Computed values

| compound | space group | case | functional | calculated E_gap [eV] |
|---|---|---|---|---|
| NbRuIrCo | Pmmm | at 3 GPa | DFT-HSE06 | 0.00 |
| RbK2InCl4 | P2/m, #10 | (001) in-plane biaxial strain of -0.75% | HISS | 4.59 |
| Mn2AlIn3 | Fmmm, #69 | - | DFT-HSE06 | 0.00 |
| ReAlGe | P4/nmm, #129 | in the unit cell of ReAlSi | DFT-r2SCAN | 0.35 |
| Sr3SbBr3 | Pm-3m | on the lattice of Sr3AsBr3 | DD-r²SCANH | 2.61 |
| Ba4Mg2CuAuSn4 | Imm2 | - | DFT-HSE06 | 0.00 |
| MgCdSeS | Pc, #7 | - | DFT-HSE06 | 2.61 |
| B4P2AsSb | Pmm2 | - | DFT-HSE06 | 1.34 |
| YLuPBiO8 | I-4m2, #119 | - | DFT-PBEsol | 1.28 |
| ZnInAsS | R3m, #160 | - | DFT-PBEsol | 0.00 |
| CaNb2O6 | C2/m, #12 | (001) in-plane biaxial strain of +1% | HSEsol | 5.29 |
| AgScSe2 | I-42d | - | MS-PBEl | 1.85 |
| HgZn3STe3 | Amm2 | - | HSEsol | 0.87 |
| Li3AgIn2Cl6 | C2, #5 | - | HSEsol | 3.53 |
| Na2HPS4 | Cm, #8 | - | DFT-r2SCAN | 2.85 |
| CaLaCu4 | Imm2, #44 | in the unit cell of CaLaAu4 | LDA (VWN) | 0.00 |